Calculated properties

* HfO2 (Pca21), Sc on Hf's site next to Si on Hf's site, in its lowest form at each charge: HSE06 hybrid DFT (remark: the pair may not be bound; not checked against measurements) relaxation volume (charge -3, Fermi level at the valence band top) 10.3 Å³, relaxation volume (charge -3, Fermi level at the conduction band bottom) 6.1 Å³, slope of the formation energy with tensile biaxial strain in the (001) plane (charge -3, Fermi level at the valence band top) -249 meV/%, slope of the formation energy with tensile strain under uniaxial stress along [100] (charge -3, Fermi level at the valence band top) -14 meV/%